Computed values

Within Boltzmann equation in PET-MAD, on a structure that the potential relaxed and DFT didn't, ZnAl2O4 (space group Fd-3m) (temperature: 300) is found to have a wave-like tunneling fraction of κL at 300 K from the Boltzmann transport equation with a machine learning potential of 3.44 %, a four-phonon scattering fraction for heat-carrying phonons at 300 K (BTE, MLIP) of 2.6 %, a phonon MFP at 50% of cumulative κL at 300 K from the Boltzmann transport equation with an MLIP of 83.1 nm, a κ_lat (a axis, 300 K, MLIP-BTE) of 25.77 W/mK, a bb component of the lattice thermal conductivity tensor at 300 K (BTE with MLIP force constants) of 25.77 W/mK and a c-axis κ_lat at 300 K from Boltzmann transport with a machine-learned force field of 25.77 W/mK. Experimentally, ZnAl2O4 (Fd-3m) has a thermal conductivity of 27.3 W/(m K) (ceramic, 97.0% dense, xenon flash).

Within r2SCAN+U, Ag2Ni4Mn3Fe(PO4)6 (space group No. 5) is found to have a volume per atom of 10.8 Å³/atom.